CH₂CN on the Al/Co-terminated (110) surface of CoAl was studied in r2SCAN+rVV10//rev-vdW-DF2 (remark: the same calculation in rev-vdW-DF2 missed its lab check; the slab's lower magnetic state isn't used), where its formation energy (against CH4(g), NH3(g) and H2(g)) equals 2.64 eV.
Within r2SCAN+rVV10//rev-vdW-DF2, TaH adsorbed on Si-terminated TaSi2(10-12) (remark: the same calculation in rev-vdW-DF2 missed its lab check; the surface itself rearranges) is found to have a formation energy (against Ta(s) and H2(g)) of 0.21 eV.
OOH adsorbed on Ru(0001) was studied in optB88-vdW//rev-vdW-DF2 (remark: the same calculation in rev-vdW-DF2 missed its lab check; a bond is so stretched that an adsorbate may be little more than its pieces; some starts fell apart, so it may be short-lived), where its formation energy (against H2O(g) and H2(g)) equals 2.52 eV.
oxygen vacancy in amorphous indium–gallium–zinc oxide (In:Ga:Zn atomic ratio 1:3:6) (mean over sites, Fermi level at the conduction band minimum, against ½O2) was studied in DD-PBE0 (remark: a learned potential made the glass; not checked against measurements), where its formation energy (charge +2) equals 4.83 eV.
interstitial oxygen in amorphous indium zinc oxide (In:Zn = 1:3) (at a site where it rests at charge 0 as a peroxide ion, with O bonded to Zn at 1.94 Å, In at 2.17 Å, and O bonded to Zn at 1.98 Å, In at 2.24 Å, In at 2.63 Å, Fermi level at the conduction band minimum, against ½O2) was studied in r2SCAN (remark: a learned potential made the glass; not checked against measurements, and a related check on crystals missed; one site in one model), where its formation energy (charge 0) equals 0.78 eV.
CHC adsorbed on Co/Si-terminated CoSi(100) precovered with 9.4 SiCl per nm² (1.17 nm² cell) was studied in rev-vdW-DF2 (remark: this method missed its lab check on clean surfaces; the layer rearranges into a higher form than its reference, and a lower one may exist), where its formation energy (against CH4(g) and H2(g)) equals 4.65 eV and its change in adsorption energy from the clean surface (positive if weaker) equals 1.39 eV.
CH₂CH adsorbed on the Mo(321) surface was studied in rev-vdW-DF2 (remark: this method missed its lab check; some starts fell apart, so it may be short-lived), where its formation energy (against CH4(g) and H2(g)) equals 0.82 eV.
Within RPBE//rev-vdW-DF2, CH₂C* on Si-terminated t-MoSi₂(112) (remark: the same calculation in rev-vdW-DF2 missed its lab check; the surface itself rearranges) is found to have a formation energy (against CH4(g) and H2(g)) of 2.75 eV.
Ta(N(CH3)2)4(NH) adsorbed on N-terminated ε-TaN(10-11) was studied in rev-vdW-DF2 (remark: this method missed its lab check; some starts fell apart, so it may be short-lived), where its formation energy (against Ta(s), CH4(g), NH3(g) and H2(g)) equals 2.13 eV.
Within DD-PBE0, interstitial O in amorphous In-Ga-Zn oxide (In:Ga:Zn = 3:1:2) (at a site where it rests at charge 0 as a peroxide ion, with O bonded to Ga at 1.92 Å, Zn at 1.98 Å, and O bonded to Ga at 2.02 Å, Ga at 2.09 Å, Fermi level at the conduction band minimum, against ½O2) (remark: a learned potential made the glass; not checked against measurements, and a related check on crystals missed; one site in one model) is found to have a formation energy (charge 0) of 0.86 eV and a formation energy (charge -2) of -0.96 eV.
Within HISS, N_O in amorphous In-Ga-Zn-O (In:Ga:Zn = 3:2:1) (at an O site originally bonded to Ga at 1.88 Å, Zn at 2.15 Å, In at 2.17 Å, Ga at 2.25 Å, Fermi level at the conduction band minimum, against ½N2 and ½O2) (remark: a learned potential made the glass; not checked against measurements, and a related check on crystals missed; one site in one model) is found to have a formation energy (charge +1) of 6.39 eV and a formation energy (charge -1) of 3.13 eV.
Within rev-vdW-DF2, adsorbed SiF₂I on the Si termination of C49-TiSi₂(021) (indexed with a < c < b) (remark: this method missed its lab check; a pose with a barely broken bond is lower; some starts fell apart, so it may be short-lived) is found to have a formation energy (against HF(g), SiH4(g), HI(g) and H2(g)) of -3.96 eV.